First-principles data

Formula	Case	Method	Remark	d_NN of Ir [Å]
Ir interstitial in carbon-doped oxide (SiCOH) with CH3:Si = 2:3	q = +2, average of the lowest-energy sites of the cells	DFT-r2SCAN	this method missed its lab check; the glass is a bond-switching model	1.74
interstitial Ir in amorphous Al2O3	q = +3, average of the lowest-energy sites of the cells	DFT-r2SCAN	this method missed its lab check; a learned potential made the glass	1.97